{"compound": "low-cristobalite SiO2 (101) facet terminated by single silanols at 4.9/nm²", "system": "surface O atom (bonded to H and Si, and to Al of the adsorbate; donating an H bond to O; 0.1 Å below the adsorbate-free surface's top heavy atom) beside intact adsorbed AlMe2Cl, areal coverage of 0.61 per square nanometer", "method": "r2SCAN ΔSCF on r2SCAN+rVV10 geometries", "remark": "its lab check passed, but had no case like this", "core-level O 1s binding energy (from the vacuum level of the adsorbate-free surface, calibrated to one measured line) [eV]": 539.62, "core-level O 1s binding-energy shift (relative to the substrate's own line) [eV]": 1.65, "initial-state part of the O 1s shift (relative to the substrate's own line) [eV]": 1.44, "final-state (screening) part of the O 1s shift (relative to the substrate's own line) [eV]": 0.21}